Calculated properties

[r2SCAN+rVV10] clean (100) surface of copper, N atom (in C6H18N3Ti; bonded to 2 C and Ti, and to Cu of the surface) of the adsorbed product of the step Ti(NMe2)4 → Ti(NMe2)3* + NMe2*, coverage = 0.99/nm2 (remark: the product may have lower forms): bond length N-C = 1.46 Å, bond length N-Ti = 1.99 Å, bond length N-Cu (to the surface) = 2.13 Å, height above the adsorbate-free surface's top heavy atom = 2.3 Å
[r2SCAN+rVV10] amorphous InGaZnO4 with 6.9 OH per nm², N atom (bonded to 2 C and Hf, and to Ga of the surface) of intact adsorbed Hf(NEtMe)4, coverage 0.43 per nm² (remark: one small patch, and a learned potential made the glass; the surface is metastable, as it has a lower form; at best metastable, as a reacted form is lower): bond length N-C = 1.48 Å, bond length N-Hf = 2.27 Å, bond length N-Ga (to the surface) = 2.00 Å, height above the adsorbate-free surface's top heavy atom = 1.2 Å
[r2SCAN+rVV10] ZrO2(-111) (monoclinic, hydroxylated, bridging OH at 4.5 nm⁻²), N atom (in C4H11N2Zr; bonded to 2 C and Zr) of the adsorbed product of the step O-Zr(NMe2)3* → O-Zr(NMe2)(NMeCH2)* + HNMe2 (earlier: Zr(NMe2)4 binds at O-H and loses NMe2 as HNMe2), coverage = 0.75/nm2 (remark: the product may have lower forms): bond length N-C = 1.44 Å, bond length N-Zr = 2.03 Å, height above the adsorbate-free surface's top heavy atom = 2.4 Å
[r2SCAN+rVV10] α-cristobalite SiO2(101) surface with 2.4 OSi(CH3)3 and 2.4 OH groups per nm², N atom (in a molecule with no bond to the surface; bonded to C and N; accepting an H bond from O) of intact adsorbed 1,2,4-triazole, coverage = 0.61/nm2 (remark: one of several forms of this termination): bond length N-C = 1.32 Å, bond length N-N = 1.35 Å, hydrogen-bond length from H to its acceptor (accepted from O) = 1.72 Å, height above the adsorbate-free surface's top heavy atom = -1.4 Å